Calculated properties

Q: What does r2SCAN+rVV10 give for Tl4UTe5 in I4/m?
A: The μ0M is 0.059 T and the spin polarization at the Fermi level is 28 %.

Task: estimate the DFT-r2SCAN result for Sc6RuBi2 in P-62m.
Answer: μ0M 0.037 T and spin polarization at the Fermi level 28 %